{"compound": "Rh3BaGe2", "space_group": "No. 191", "system": "La at the Ba position, 1-in-6 replacement", "method": "optB86b-vdW", "density of electronic states g(E) within roughly 0.4 eV on either side of the Fermi level [states/eV per atom]": 0.356}
{"compound": "YRh2Pt", "space_group": "C2/m", "system": "neutral Pt vacancy (site 2 of 2), 36-atom cell, from the pure elements", "method": "r²SCAN+SOC", "formation enthalpy [eV]": 1.87}